Calculated properties

DFT-LDA predicts that trigonal Au2 Ca1 Ga2 Sc1 (P3̄m1) (pressurized to 8 GPa) has a DOS near E_F (about ±0.2 eV) of 0.367 states/eV per atom. hybrid DFT (HSE06) gives tetragonal Cu1 Pt1 Zn1 (I4mm) a DOS near E_F (about ±0.2 eV) of 0.193 states/eV per atom and an average electron speed at the Fermi level of 11.47 10⁵ m/s.